crystal & symmetry & case & method & computed E_gap [eV] \\
\hline
Ca-Mg-Au compound CaMgAu₂ & P4/mmm, No. 123 & - & hybrid DFT (HSE06) & 0.00 \\
Sn₆Se₂S₃ & C2, No. 5 & - & hybrid DFT (HSE06) & 0.00 \\
V-W compound V₂W & P-3m1, No. 164 & - & DFT-PBEsol & 0.00 \\
BaAuBiSe3 & P21/m & (001) surface, 9.1 Å film & DFT (r2SCAN) & 1.46 \\